Calculated properties

SCAN+rVV10 predicts that orthorhombic IrB (Pnma, No. 62) (remark: doubtful: it includes the strain energy of another functional's geometry) has a ΔEf of -0.2 eV atom⁻¹.
DFT-PBEsol predicts that a palladium substitutional on copper in chalcostibite CuSbS2 (1/8 substitution) has a substitution energy E_sub of 0.7 eV.